crystal & symmetry & system & theory & remark & result \\
\hline
V_O + H near the interface of amorphous Al2O3 on beta-Ga2O3(-201) & - & z = 1.4 Å into amorphous Al2O3, with z = 0 at interface 1 & r2SCAN & one site in one model; not checked against measurements & binding energy (positive if bound) relative to interstitial H 5.3 Å into the amorphous Al2O3 (Fermi level at the CBM of β-Ga2O3) 1.30 eV \\
V_O with added N near the a-HfO2/a-InGa3Zn2O8 interface & - & z = 5.8 Å into amorphous HfO2, with z = 0 at interface 1 & r2SCAN & one site in one model; a lower structure may be missing; includes a wider rearrangement of the stack; not checked against measurements & reaction energy of passivation with N2 as the atomic reservoir, E_F at midgap of amorphous InGa3Zn2O8 (negative if exothermic) 1.37 eV; defect passivation energy using NH3 precursor, 3/2 H2 released, mid-gap Fermi level of amorphous InGa3Zn2O8 (negative = energy released) 2.36 eV \\
Y-doped ferroelectric HfO2 (Pca21, 6.25% cation substitution, 1.56% of O sites vacant for charge compensation) with dopants filling adjacent (001) cation planes one after another & - & no applied stress, Hf30Y2O63 supercell, polarization reversed uniformly by way of the tetragonal phase & r2SCAN & not checked against measurements & transition-state energy for polarization switching, relative to the initial polar state 70.2 meV per formula unit; ΔE(reversed − initial), same dopant site occupancy 15.7 meV per formula unit \\
wurtzite ZnO & P63mc & F on O's site next to a vacancy of Zn, net spin 1 μB at charge 0 and 0 μB at charge -1 & HISS & such values missed their lab check & photon energy of vertical emission on electron capture at charge 0, if radiative 1.09 eV; vertical excitation energy from the defect level to the CBM, initial charge state -1 3.10 eV; vertical emission energy for radiative capture of a hole by the defect in charge state -1 0.37 eV; vertical valence-band-to-defect transition energy, initial charge 0 2.37 eV \\
Σ9 (221) symmetric tilt grain boundary about the [1-10] axis in CsCl-type RuAl with Mn in place of Ru & - & with 3.75 solute atoms per square nanometre & PBEsol + Landauer transport & the same calculation in r2SCAN missed its lab check on pure metals' clean boundaries; what a magnetic solute adds depends strongly on the functional; may not be converged & spin-up resistance-area product 2.38 fΩ m²; spin-down areal resistance 2.48 fΩ m² \\
reaction Ni(Me-amd)2(g) + Si2H6(g) → NiSi2(s) + 2 CH3NC(CH3)NCH2(g) + 4 H2(g) & - & Me-amd: N,N'-dimethylacetamidinate & ωB97M(2) with measured sublimation enthalpies and rev-vdW-DF2's formation energy of the solid & the same calculation in ωB97M-V missed its lab check & reaction enthalpy ΔH at T = 298 K 0.67 eV \\
Ti5Si3 & P63/mcm & Mg_Ti, lowest-energy inequivalent site, rich limits bounded by the elemental phases or spontaneous vacancy formation, competing compounds not considered & RPBE on r2SCAN geometries & not checked against measurements & dissolution energy of Mg from bulk Mg (Ti-rich) 1.34 eV; dissolution energy of Mg from bulk Mg (Si-rich) 0.14 eV \\
OH-covered a-SiO2 with 4.1 OH sites per nm² & - & reaction O-SiH2Me* + H2O → O-SiHMe(OH)* + H2 (co-reactant's ligand exchange; following O-H* + SiH3Me → O-SiH2Me* + H2; the grafted Si is bonded to one O of the surface), in-plane supercell area of 1.45 nm² & HSE06-D3(BJ)//r2SCAN+rVV10 & one patch of a glass that a learned potential made & slab LUMO energy relative to vacuum after the reaction step (any gaseous product removed) -1.45 eV \\